Simulation summary

Rb2KAlP2 in Ibam by r²SCAN + SOC → r2SCAN+SOC band gap 1.31 eV
LaBiOTe2 in P4/nmm by r²SCAN + SOC → r2SCAN+SOC band gap 0.15 eV
C10H12IN3O in P-1 by r²SCAN + SOC → r2SCAN+SOC band gap 2.38 eV
GaNH2 in P3m1 by r²SCAN + SOC → r2SCAN+SOC band gap 3.95 eV
C10H13ClN4O5S2 in P-1 by r²SCAN + SOC → r2SCAN+SOC band gap 3.47 eV
BaTa2O6 in P-31m by r²SCAN + SOC → r2SCAN+SOC band gap 4.81 eV [observed: BaTa2O6 (orthorhombic): band gap 4.1 eV]
RhV3O9 in C2/c by r²SCAN + SOC → r2SCAN+SOC band gap 0.96 eV
CuZnRhF6 in P4_2nm by r²SCAN + SOC → r2SCAN+SOC band gap 0.47 eV
BaSnS3 in C2/c by r²SCAN + SOC → r2SCAN+SOC band gap 1.22 eV
ordered K0.5Na0.5S in P-62m by r²SCAN + SOC → r2SCAN+SOC band gap 1.45 eV
NaCuHf2Se5 in Cmcm by r²SCAN + SOC → r2SCAN+SOC band gap 0.76 eV
Tl2PbOsO6 in R-3 by r²SCAN + SOC → r2SCAN+SOC band gap 0.15 eV